First-principles data

compound & symmetry & case & method & remark & electron affinity [eV] \\
\hline
scheelite-type LuPO$_{4}$(001) slab & - & d$_{slab}$ = 13.7 Å & r²SCAN+rVV10 & - & 1.90 \\
MgC$_{2}$(110) slab & P4$_{2}$/mnm & d$_{slab}$ = 11.1 Å & r²SCAN+rVV10 & - & 3.80 \\
Cs$_{4}$RuO$_{4}$(100) slab & I4/m & d$_{slab}$ = 8.5 Å & HISS & not the ground state & 0.93 \\
Pb$_{4}$CdTe$_{5}$(100) slab & C2/m & d$_{slab}$ = 3.9 Å & HISS & - & 4.33 \\